| Formula | Case | Functional | Remark | ¹¹⁵In quadrupolar coupling constant C_Q [MHz] |
|---|---|---|---|---|
| amorphous InGaZnO<sub>4</sub> (a-InGaZnO<sub>4</sub>) | In atom (bonded to 6 O; to 5 O without the defect; 3.93 Å from the defect) at interstitial H (charge -1; as H on metal; nearest metals Ga at 1.6 Å, In at 2.1 Å, In at 2.7 Å, Zn at 3.3 Å and In at 3.4 Å) | LAK on r²SCAN geometries | such values missed their lab check, which had only other elements; a learned potential made the glass; usually not the lowest form at this charge; the sign means little, as η is near 1 | -228 |